Formula, Space group, System, Method, Result
Ge₉Si, I4̄, -, PET-OMAD-S (machine-learned potential), modulus of rigidity (Hill average) 40.79 GPa; Hill Young's modulus EH 101.6 GPa; second-order elastic constant C11 113.6 GPa; second-order elastic constant C12 39.40 GPa; second-order elastic constant C13 47.04 GPa; second-order elastic constant C33 105.8 GPa
CoPt₅, P4/mmm, -, MACE-MPA-0 (machine-learned potential), modulus of rigidity (Hill average) 72.15 GPa; Hill Young's modulus EH 197.8 GPa; second-order elastic constant C11 401.1 GPa; second-order elastic constant C12 160.4 GPa; second-order elastic constant C13 216.2 GPa; second-order elastic constant C33 316.0 GPa
Mg₃Pd₄Ga₂, P3̄m1, -, PET-MAD-S 1.6 (machine-learned potential), modulus of rigidity (Hill average) 31.68 GPa; Hill Young's modulus EH 86.27 GPa; second-order elastic constant C11 176.8 GPa; second-order elastic constant C12 87.74 GPa; second-order elastic constant C13 56.98 GPa; second-order elastic constant C33 180.0 GPa
LiTiIrSn, F4̄3m, fixed LiHfIrSn cell, PET-OMat-S (machine-learned potential), modulus of rigidity (Hill average) 50.26 GPa; Hill Young's modulus EH 130.2 GPa; second-order elastic constant C11 151.3 GPa; second-order elastic constant C12 83.74 GPa; second-order elastic constant C44 65.58 GPa; VRH Poisson's ratio 0.296
La₂YLi₃O₆, C2/m, -, SevenNet-l3i5 (machine-learned potential), modulus of rigidity (Hill average) 23.82 GPa; Hill Young's modulus EH 65.50 GPa; VRH Poisson's ratio 0.375; longitudinal acoustic velocity (polycrystalline average) 5.537 km/s; S-wave velocity of the polycrystalline material 2.476 km/s; ΘD (elastic) 322.0 K
Ba2CdWO6, Fm-3m, on the lattice of Ba2ZnWO6, r2SCAN, modulus of rigidity (Hill average) 81.41 GPa; Hill Young's modulus EH 215.7 GPa; second-order elastic constant C11 349.1 GPa; second-order elastic constant C12 133.3 GPa; second-order elastic constant C44 67.35 GPa
CuNi₄In, P6̄m2, -, SevenNet-l3i5 (machine-learned potential), modulus of rigidity (Hill average) 31.37 GPa; Hill Young's modulus EH 88.03 GPa; second-order elastic constant C11 223.5 GPa; second-order elastic constant C12 147.1 GPa; second-order elastic constant C13 76.25 GPa; second-order elastic constant C33 313.2 GPa
Lu₂InSi₂, Immm, -, PET-OMat-S (machine-learned potential), modulus of rigidity (Hill average) 44.38 GPa; Hill Young's modulus EH 112.6 GPa; VRH Poisson's ratio 0.268; longitudinal acoustic velocity (polycrystalline average) 4.104 km/s; S-wave velocity of the polycrystalline material 2.310 km/s; ΘD (elastic) 278.2 K